Q: What does r2SCAN give for O on C's site next to S on C's site in 4H-SiC [P63mc] (4H polytype, charge 0, on the C site with 4 Si at 1.89 Å and the C site with 4 Si at 1.88 to 1.90 Å) (remark: such values missed their lab check)?
A: The initial-state shift in C 1s core-electron binding energy (ΔCEBE) from its perfect-crystal value, for a single atom 4.4 Å from the defect center is -0.31 eV and the initial-state shift in C 1s core-electron binding energy (ΔCEBE) from its perfect-crystal value, for a single atom 4.7 Å from the defect center is -0.43 eV.